Computed values

We ran DD-PBE0 on HSE06 geometries on substitutional manganese on the gallium site in hexagonal GaN (charge +2, spin 1, about C3v symmetry, nucleus: Ga with 4 N at 1.92 to 2.05 Å, 3.21 Å from the atom with the most spin, mean of 9 alike) and found that its ⁶⁹Ga quadrupolar coupling constant CQ is 30.5 MHz and its spin density integrated over the atom's Voronoi cell is 0.008 electrons.